{"compound": "pristine Ru(0001)", "system": "reaction Ru(tmm)(CO)3 → Ru(tmm)(CO)2* + CO* (Ru(tmm)(CO)3 = tricarbonyl(trimethylenemethane)ruthenium) at a full inhibitor layer of ethanethiol (bound by EtSH → C2H5S* + ½ H2; 6.3 per nm²), less one molecule per cell,, 1.57 nm² of surface per supercell", "method": "rev-vdW-DF2//r²SCAN+rVV10", "remark": "not checked against measurements; a spectator ligand has slipped on or left its metal; the inhibitors move aside, over an unknown barrier", "energy of the adsorbed products relative to the separated reactants [eV]": 0.46}